Simulation summary

Formula; Case; Method; Remark; Log10 of the uptake rate on O-covered W over that on SiO2 (150 °C); Log10 of the uptake rate on O-covered W over that on SiO2 (250 °C); Log10 of the uptake rate on O-covered W over that on SiO2 (350 °C)
W(110), with half a layer of O in threefold hollows (2×1) versus amorphous SiO2 with 4.1 OH per nm²; initial uptake of tetrakis(ethylmethylamido)hafnium with no inhibitor, precursor pressure of 10 Pa; transition-state theory on optB88-vdW//r2SCAN+rVV10 (no better than guessing on published processes); "r2SCAN+rVV10 missed its lab check on sticking probabilities; first steps on ideal surfaces, not a film's selectivity; one patch of a glass that a learned potential made; the slab has a lower form; this approach missed its lab check on selectivity; uptake on O-covered W may be too high; uptake on SiO2 may be too high"; 0.0; 0.0; 0.0